Computed values

| Crystal | Space group | System | Functional | Remark | Result |
|---|---|---|---|---|---|
| NaMg2AlS4 | No. 121 | - | BLYP | doubtful | orientationally averaged effective hole mass (harmonic average) 1.995 m_0 |
| GaBAl3N5 | Cm | - | MS-B86bl | doubtful | orientationally averaged effective hole mass (harmonic average) 0.825 m_0 |
| ZnCd7SeTe7 | Pmm2 | - | DFT (PBEsol) | - | orientationally averaged effective hole mass (harmonic average) 0.138 m_0; median energy of optical excitations 4.069 eV; alloy formation enthalpy from the Pmm2 parent compounds Zn8SeTe7 and Cd8SeTe7 10.69 meV per atom |
| KLiCrO4 | I-4 | - | PBEsol+U | doubtful | orientationally averaged effective hole mass (harmonic average) 5.804 m_0 |
| Hf2Ni2AlSb | No. 122 | - | r2SCAN meta-GGA | doubtful | orientationally averaged effective hole mass (harmonic average) 0.874 m_0 |
| HfZrS2Se2 | No. 12 | nanosheet, 2-layer-thick film | optB88-vdW | - | orientationally averaged effective hole mass (harmonic average) 0.221 m_0 |
| ZnIn2Se2S2 | Cmm2 | - | r2SCAN meta-GGA | - | orientationally averaged effective hole mass (harmonic average) 0.396 m_0; shear modulus (VRH average) 22.71 GPa; VRH-averaged elastic modulus E 58.04 GPa; highest phonon frequency at q = 0 for the cell used in the calculation 317.7 cm^-1; alloy formation enthalpy from the P-42m parent compounds ZnIn2Se4 and ZnIn2S4 2.900 meV per atom; Poisson's ratio (Hill) 0.278 |
| CsRb3Cd4O2Se4 | No. 1 | - | r2SCAN meta-GGA | - | orientationally averaged effective hole mass (harmonic average) 0.697 m_0; alloy formation enthalpy from the C2/m parent compounds Cs2Cd2OSe2 and Rb2Cd2OSe2 2.769 meV per atom |
| Ba2CaB2Se5S | No. 1 | - | DFT (PBEsol) | - | orientationally averaged effective hole mass (harmonic average) 0.591 m_0; alloy formation enthalpy from the C2/m parent compounds Ba2CaB2S6 and Ba2CaB2Se6 1.324 meV per atom |
| SnGeS2Se2 | No. 8 | - | DFT-LDA | doubtful: differences from other cells or methods may come from unequal k-meshes, smearings or other settings | orientationally averaged effective hole mass (harmonic average) 0.534 m_0 |
| AgCuHgSiS4 | No. 82 | - | EV93 | doubtful | orientationally averaged effective hole mass (harmonic average) 0.535 m_0 |
| Zn4P2BrCl | No. 82 | - | AM05 | - | orientationally averaged effective hole mass (harmonic average) 0.809 m_0; shear modulus (VRH average) 17.34 GPa; VRH-averaged elastic modulus E 46.18 GPa; highest phonon frequency at q = 0 for the cell used in the calculation 404.5 cm^-1; Poisson's ratio (Hill) 0.332; longitudinal sound velocity vl (polycrystalline) 4.155 km s⁻¹ |